Calculated properties

| compound | space group | theory | resistivity times mean free path, ρλ (in the basal plane) [10⁻¹⁶ Ω m²] | resistivity times mean free path, ρλ (along c) [10⁻¹⁶ Ω m²] |
|---|---|---|---|---|
| Sc2InN | R-3m, #166 | r2SCAN+D3(BJ)-ATM | 10.49 | 27.01 |